{"formula": "3C-SiC", "sg": "F-43m", "case": "interstitial Si, 3C polytype, charge +3, spin 1/2, about C3v symmetry, nucleus: C with 4 Si at 1.87 to 1.89 Å, 6.45 Å from the atom with the most spin, mean of 6 alike", "xc": "HSE", "remark": "the cell is far too small for this state", "isotropic ¹³C hyperfine coupling a [MHz]": 16.3, "axial ¹³C hyperfine coupling b (A∥ = a + 2b) [MHz]": -0.01, "net spin on the atom (in its Voronoi cell) [electrons]": 0.003, "net s spin on the atom (in its PAW sphere) [electrons]": 0.002}
{"formula": "diamond (carbon)", "case": "Ni_{C}, charge +1, spin 1/2, about C2v symmetry, nucleus: C with 4 C at 1.52 to 1.56 Å, 2.47 Å from the atom with the most spin, mean of 4 alike", "xc": "HSE", "isotropic ¹³C hyperfine coupling a [MHz]": -10.2, "axial ¹³C hyperfine coupling b (A∥ = a + 2b) [MHz]": 0.74, "net spin on the atom (in its Voronoi cell) [electrons]": -0.002, "net s spin on the atom (in its PAW sphere) [electrons]": -0.002, "net p spin on the atom (in its PAW sphere) [electrons]": -0.005}